At the PBEsol on HSE06 geometries level, S on N's site next to Zn on Al's site in wurtzite AlN (P63mc) (charge +1, spin 1/2, about Cs symmetry, nucleus: Al with 4 N at 1.87 to 1.91 Å, 1.91 Å from the atom with the most spin, mean of 2 alike) (remark: the isotropic part lacks core polarization) shows an isotropic hyperfine parameter a for ²⁷Al of -14.5 MHz and a ²⁷Al dipolar hyperfine coupling b (A$_∥$ = a$_{iso}$ + 2b) of 0.58 MHz. At the PBEsol on HSE06 geometries level, Li on Al's site in α-Al2O3 (R-3c) (charge -1, spin 1/2, about C1 symmetry, nucleus: Al with 6 O at 1.83 to 1.97 Å, 1.87 Å from the atom with the most spin) (remark: the isotropic part lacks core polarization) shows an isotropic hyperfine parameter a for ²⁷Al of -18.7 MHz and a ²⁷Al dipolar hyperfine coupling b (A$_∥$ = a$_{iso}$ + 2b) of 0.78 MHz. At the DD-PBE0 on HSE06 geometries level, Al on Si's site next to La on Hf's site in HfSiO4 (I41/amd) (charge -1, spin 1/2, about C1 symmetry, nucleus: Al with 4 O at 1.69 to 1.75 Å, part of the defect, 1.75 Å from the atom with the most spin) (remark: the isotropic part lacks core polarization) shows an isotropic hyperfine parameter a for ²⁷Al of -26.7 MHz and a ²⁷Al dipolar hyperfine coupling b (A$_∥$ = a$_{iso}$ + 2b) of 1.20 MHz.